Calculations on Nb$_{3}$TiN$_{4}$ [P-6m2] with RPBE (remark: doubtful: it includes the strain energy of another functional's geometry) yield a formation energy of -1.24 eV/atom. With PBE+D3(BJ), we obtain for W$_{4}$S$_{3}$Se$_{5}$ [P3m1] (biaxial ε$_{∥}$ = -2%, (0001) plane) a hole mass (harmonic mean over directions) of 1.174 m_e, an energy relative to the unstrained cell of 12.96 meV/atom and a mean in-plane stress, positive in tension of -5.592 GPa.